DFT results

AgCoEu2 (space group P4/mmm, no. 123); PET-OMat-S (machine-learned potential); G_VRH 18.32 GPa; polycrystalline Young's modulus (Hill) 47.60 GPa; elastic tensor component C11 62.33 GPa; elastic tensor component C12 21.18 GPa; elastic tensor component C13 32.53 GPa; elastic tensor component C33 59.84 GPa
Na2TaNbO6 (space group P4/mmm); SevenNet-0 (machine-learned potential); G_VRH 96.78 GPa; polycrystalline Young's modulus (Hill) 247.5 GPa; elastic tensor component C11 308.2 GPa; elastic tensor component C12 173.4 GPa; elastic tensor component C13 77.70 GPa; elastic tensor component C33 403.6 GPa